First-principles data

gas-phase dissociative electron attachment e⁻ + Nb(NtBu)H3 → NbH3 + NtBu⁻; r²SCAN-D4//ωB97X-D3(BJ) (remark: not checked against measurements; a structure keeps a stray imaginary mode); thermochemical threshold energy at 0 K 5.56 eV
clean InN(112̄0) surface, reaction Be (adatom) + In (top layer) → Be (top layer) + In (adatom) (incorporation of an adatom), 1.40 nm² supercell; r²SCAN+rVV10 (remark: not checked against measurements); incorporation energy (negative if favourable) -2.24 eV
In-Ga-Zn oxide (amorphous, 2:1:1 metal atomic ratio), O atom (bonded to 3 In and 1 Zn; 3.13 Å from the defect) at an O vacancy (charge 0; the missing O was bonded to 2 In and 2 Zn; nearest metals Zn at 1.6 Å, In at 1.9 Å, In at 2.2 Å, Zn at 2.4 Å and In at 3.5 Å); HSE06 on r²SCAN geometries (remark: such values missed their lab check; a learned potential made the glass); quadrupole coupling C_Q of ¹⁷O 1.53 MHz
amorphous Si3N4 with 4.3 NH2 and 4.3 NH per nm², etch step (*N)2SiF2 + HCl(g) → (*N)SiClF2 + *NH (HCl breaking the Si-N back bond; once the site has reacted with 1 HF), at the Si that starts bonded to F at 1.59, F at 1.61, N at 1.73 and N at 1.75 Å, whose 1.73 Å bond breaks, 1.16 nm² cell; r²SCAN+rVV10 (remark: not checked against measurements; one patch of a glass that a learned potential made; one site of one small amorphous model; other bonds change too; the surface is metastable, as it has a lower form); reaction energy (from the separated reactants to the product, at the best site found) -0.88 eV